Simulation summary

r2SCAN gives a free-standing 1.27 nm thick (101) film of Os2Al3 (I4/mmm) (21 atomic layers, both faces Al-terminated and cut 0.59 Å above the next Al layer, 300 K, current along [010], by projection on atomic spheres) (remark: magnetic here, unlike the bulk, perhaps spuriously; functionals differ widely on its moments) a share of the ballistic conductance (layer 13 from the top, Os) of 10.3 %, a share of the ballistic conductance (layer 14 from the top, Os) of 11.1 %, a share of the ballistic conductance (layer 15 from the top, Al) of 1.2 %, a share of the ballistic conductance (layer 16 from the top, Al) of 0.5 %, a share of the ballistic conductance (layer 17 from the top, Al) of 0.9 % and a share of the ballistic conductance (layer 18 from the top, Os) of 7.9 %.